First-principles data

r2SCAN+U gives CuCo5Au6O12 (No. 162) a largest local moment of 0.89 μ_B and an abs(P(E_F)) of 19 %.